hexagonal C(0001) on a ZnSnSb$_2$(101) substrate by r²SCAN+rVV10 -> shortest film–substrate distance 3.54 Å, interface dipole Δ -0.180 eV
Cu(100) on a SiGe(110) substrate by r²SCAN+rVV10 -> shortest film–substrate distance 2.28 Å, interface dipole Δ -0.363 eV
P4/mmm MnIr(110) on Pcca BiGaO3(001) by r²SCAN+rVV10 -> shortest film–substrate distance 1.90 Å, interface dipole Δ -0.371 eV
BaF$_2$(110) on a SiO$_2$(100) (I$\bar{4}$2d) substrate, coincidence cell 2 by r²SCAN+rVV10 -> shortest film–substrate distance 1.58 Å
Pm-3m MgAg(110) on P42/nmc ZrO2(001), fit 2 by r²SCAN+rVV10 -> shortest film–substrate distance 2.03 Å, interface dipole Δ 0.344 eV
VP(10$\bar{1}$0) on a δ-NbN(100) substrate by r²SCAN+rVV10 -> shortest film–substrate distance 2.48 Å, Φ(film) − Φ(substrate) 1.70 eV
CeO$_2$(111) on a BaTiSi$_3$O$_9$(0001) substrate by r²SCAN+rVV10 -> shortest film–substrate distance 1.60 Å, interface dipole Δ -0.757 eV
ScPt(110) on a MgAl$_2$O$_4$(110) substrate by r²SCAN+rVV10 -> shortest film–substrate distance 2.00 Å, interface dipole Δ 0.0634 eV